Simulation summary

crystal; theory; Zr-C distance in the transition state (breaking bond) [Å]; magnitude of the transition state's imaginary frequency (rigid slab) [cm-1]; net Bader charge on the adsorbate in the transition state [e]; zero-point correction to the forward barrier [eV]
reaction Zr(MeCp)2(CH3)* → Zr(MeCp)2* + CH3* on Al-terminated D023-ZrAl3(110); rev-vdW-DF2; 3.08; 36; -0.25; -0.03